Calculated properties

| crystal | symmetry | case | functional | remark | result |
|---|---|---|---|---|---|
| LiCaCoH6 | - | (110) film, about 9 Å thick, with Cl for the outermost H | r²SCAN | doubtful | electron work function 3.86 eV |
| Sc2RuCo | Fm-3m | - | HSE | - | density of states N(E) averaged over approximately E_F ± 0.2 eV 0.436 states/eV per atom; average v_F 7.343 10⁵ m/s |
| (110) tetragonal Ca₂Mg₃La surface | No. 123 | 11.0 Å thick film | r²SCAN | - | density of states N(E) averaged over approximately E_F ± 0.2 eV 0.998 states/eV per atom |
| Rb2AgVSe4 | Fddd | (100) surface, 4.4 Å film | HISS | - | CBM depth below vacuum 3.62 eV |
| monoclinic Cd₄Hg₃ZnS₈ | No. 6 | neutral V_Hg defect (site 1 of 3), 32-atom supercell, elemental reference states | LDA | doubtful: it includes the strain energy of another functional's geometry | E_f 3.04 eV |
| cubic MgCu₄Bi | No. 216 | Pt_Cu defect, substituted fraction x = 1/16 | HSE | - | substitutional energy -1.10 eV |
| BaCuBiTe3 | P-1 | Sb substituting for Bi, 1 in 6 | BEEF-vdW | doubtful: it includes the strain energy of another functional's geometry | substitutional energy 0.35 eV |
| monoclinic SrPd₆In₆ | No. 12 | - | r²SCAN | - | unit-cell edge length a 11.29 Å; b lattice parameter 9.154 Å; lattice parameter c 5.649 Å |
| monoclinic HfTiSe₃Te | No. 11 | Nb_Ti defect, substituted fraction x = 1/4 | rVV10 | - | density of states N(E) averaged over approximately E_F ± 0.4 eV 0.466 states/eV per atom |
| (112̄0) trigonal PdNiAuIn₂ surface | No. 156 | 6.6 Å thick film | HISS | doubtful: it includes the strain energy of another functional's geometry | γ_surf 1.00 J m⁻² |
| monoclinic SrYPd₂ | No. 6 | - | HSE | - | calculated bandgap 0.00 eV |
| orthorhombic Cu₅AuAg₂In₆Sn₂ | No. 42 | - | GGA-PBEsol | - | volume 18.5 Å³/atom |